Calculated properties

Calculations on MgSn3Zn2O6 (Cm) with HSEsol yield a calculated widest gap near the Fermi level of 2.754 eV and a calculated gap between filled and empty levels of 2.754 eV.
With DFT-PBEsol, we obtain for tetragonal FeUAs₂ (100) (P4/nmm) (3.9 Å slab) (remark: doubtful) a density of states within about 0.2 eV of the Fermi level of 1.476 states/eV per atom, a spin polarisation near the Fermi level of 60.35 % and a largest spin moment on one atom of 1.118 μB.
With PBEsol+DMFT, we obtain for a Cl substitutional on Br in orthorhombic NbBr₂I₂ (Immm) (1 in every 12 substituted) a largest lasting moment of a d shell in the paramagnet of 0.093 μB and a largest instantaneous moment of a d shell of 1.609 μB.
With DFT-PBEsol, we obtain for monoclinic ZnCaP (C2/m) a hole mass (harmonic mean over directions) of 1.101 m_e, a shear modulus (Hill average) of 31.65 GPa, a Young's modulus (Hill average) of 81.40 GPa, a Poisson's ratio (Hill average) of 0.286 and a longitudinal speed of sound in a polycrystal of 5.359 km/s.
Calculations on Hf6Rh8NiPt (I4/mmm) with DFT-r2SCAN yield a formation energy of -0.85 eV/atom.
Calculations on a (001) film of MnO2 (about 10 Å thick, with S for the outermost O) with DFT-HSE06 (remark: doubtful) yield an electron affinity of 5.53 eV.
Calculations on monoclinic ZnAg₂CaF₈ (010) (C2/m) (3.4 Å slab) with DFT (LDA) yield a work function of 7.93 eV.
Calculations on a Nb substitutional on Hf in trigonal MoZr₂HfN₄ (P3m1) (1 in every 4 substituted) with MACE-MPA-0 (machine-learned potential) yield a substitution energy of 1.21 eV.